Formula & Space group & Case & Functional & Remark & ΔE$_{sub}$ [eV] \\
\hline
SnSi$_3$C$_4$ & P$\bar{4}$3m, cubic & Ga replacing Sn, 1 in 8 & r2SCAN+D3(BJ) & - & -0.16 \\
CsCl-type LiHg & Pm-3m & Pb substituting for Hg, 1 in 16 & DFT (LDA) & doubtful: it includes the strain energy of another functional's geometry & 0.33 \\
NbWMo$_2$Se$_8$ & Pmm2, orthorhombic & As replacing Se (site 1 of 4), 1 in 16 & PET-MAD-S 1.6 (machine-learned potential) & doubtful: it includes the strain energy of another functional's geometry & 1.48 \\
MoAlB MAB phase & Cmcm & Cd substituting for Al, 1 in 10 & DFT-PBEsol & - & 1.56 \\